Computed values

[r2SCAN] MgRh2B2 (space group #70): CIELAB lightness L* = 75, CIELAB a* = 1, CIELAB b* = 2, CIELAB chroma C* = 3
[r²SCAN+rVV10] potassium tetraiodopalladate (space group #139): electron band mass = 0.65 m0
[r2SCAN] Tm2NiSn6 (space group Cmmm): real part of the relative permittivity at 633 nm = -5.1, Im(ε) at 633 nm = 25
[r²SCAN+rVV10] Y3As2 (space group #164): volume per atom = 27.3 A^3/atom
[r2SCAN] perovskite barium hafnium sulfide: effective hole mass parallel to a = 0.42 m0, hole effective mass along the b axis = 0.88 m0, c-axis hole effective mass = 2.1 m0
[r²SCAN shifted to the HSE06 gap] Li4Pb3O8 (space group #166): calculated absorption onset energy minus bandgap = 0.63 eV, optical absorption edge at 10 μm⁻¹ (direct transitions only) = 3.63 eV, direct absorption coefficient at 589 nm = 0.00 per μm, ideal solar cell efficiency for a 0.5 μm thick absorber with direct absorption only = 3.9 %
[r²SCAN+rVV10] Ca3Ga2Sb4 (space group Pnnm): number of electrons in occupied 4s states per Ga atom = 1.2, Ga 4s-band center vs. EF (occupied states) = -7.27 eV, number of electrons in occupied 4p states per Ga atom = 2.0, number of electrons in occupied 5s states per Sb atom = 1.6, Sb 5s-band center vs. EF (occupied states) = -9.39 eV, number of electrons in occupied 5p states per Sb atom = 4.2
[r²SCAN+rVV10] C4H6O4 (space group #14): electron band mass = 4.60 m0
[r2SCAN] ordered LaNi2Sb1.5As0.5 (space group #115): imaginary part of the interband dielectric function at 3 eV = 10, imaginary part of the interband dielectric function at 5 eV = 8.0
[r²SCAN+U] ZnCoPdO4 (space group Imma): bandgap pressure coefficient αP = -1.9 meV/GPa, calculated dE_g/d ln V = 0.32 eV, calculated dE_g^dir/d ln V = 1.11 eV, fractional change in magnetic moment per fractional change in volume = 0.00, B = 169 GPa
[r2SCAN] Ba2NiAsN (space group #123): optical reflectivity R at 450 nm = 31 %, optical reflectivity R at 550 nm = 43 %, optical reflectivity R at 633 nm = 44 %, optical reflectivity R at 650 nm = 44 %
[r2SCAN] NiPt9In2 (space group #123): abs(CQ) for In = 14.9 MHz, highest zero-field quadrupole resonance frequency of the In nuclei = 2.44 MHz